Formula; Case; Theory; Restoring force F acting on the recoiling Si atom at 8.43 fs [eV/Å]; Restoring force F acting on the recoiling Si atom at 17.45 fs [eV/Å]; Restoring force F acting on the recoiling Si atom at 25.5 fs [eV/Å]; Restoring force F acting on the recoiling Si atom at 36.18 fs [eV/Å]; Restoring force F acting on the recoiling Si atom at 48.9 fs [eV/Å]; Restoring force F acting on the recoiling Si atom at 64.62 fs [eV/Å]
bare C54-TiSi2(001); recoil ejection of Si from the surface, kick along the outward normal to the Si atom, which has 4 Si-Ti and 3 Si-Si bonds to the surface and is outermost, 1.57 nm² cell at 0 K, one trajectory after a recoil of 5.949 eV; r2SCAN molecular dynamics; 1.26; 1.37; 1.72; 2.23; 1.75; 1.14